Calculated properties

compound, symmetry, functional, result
ordered TiTa₂.₅Nb₂.₅, "C2/m, no. 12", r2SCAN, resistivity times mean free path along worst axis 11.0 ×10⁻¹⁶ Ω m²
Ni5PdP2, Immm, r2SCAN, resistivity times mean free path along worst axis 19.6 ×10⁻¹⁶ Ω m²
Sc₇Ag₂Te₂ (scandium silver telluride), "Imm2, no. 44", r2SCAN, resistivity times mean free path along worst axis 97.5 ×10⁻¹⁶ Ω m²; spin polarisation of current 15 %
Mg14ZnGa, P-6m2, r2SCAN, resistivity times mean free path along worst axis 14.7 ×10⁻¹⁶ Ω m²